a free-standing (010) film of 6 cation layers cut from polar orthorhombic (Pca21) HfO2, polar axis c, with 2 × (O added as a peroxide) on each face per 26 Å² cell; r2SCAN+rVV10 (remark: not checked against measurements; the k-mesh can miss a band edge); ionisation energy (face with the higher vacuum level): 8.03 eV; ionisation energy (face with the lower vacuum level): 6.74 eV; electron affinity (face with the higher vacuum level): 5.01 eV; electron affinity (face with the lower vacuum level): 3.72 eV; computed band gap (counting any surface states): 3.0 eV
free-standing (001) slab of tetragonal (P42/nmc) Hf0.5Zr0.5O2 with 6 cation layers, indexed on a 3.6 × 3.6 × 5.2 Å cell, Hf and Zr in alternate planes, with 1 × (O replaced by NH) on each face per 26 Å² cell; one-shot HSE06 on r2SCAN+rVV10 orbitals and geometries (remark: this method missed its lab check; sensitive to the arrangement of H; the k-mesh can miss a band edge); ionisation energy (from the bulk band edge, mean of both faces): 7.94 eV
free-standing rs-MgO(100) (bulk space group Fm-3m, thickness of 8 cation layers), 2×2 cell, with 2 × (O replaced by 2 F) on each face per 35 Å² cell; r2SCAN+rVV10 (remark: the same calculation in HSE06 missed its lab check; the k-mesh can miss a band edge); ionisation energy (from the bulk band edge, mean of both faces): 6.50 eV
free-standing SnO2(100) thin film (rutile, P42/mnm, 6 cation layers), 2×1 cell, with 1 × (O replaced by 2 Cl) on each face per 30 Å² cell; one-shot HSE06 on r2SCAN+rVV10 orbitals and geometries (remark: this method missed its lab check; the k-mesh can miss a band edge); ionisation energy (from the bulk band edge, mean of both faces): 9.59 eV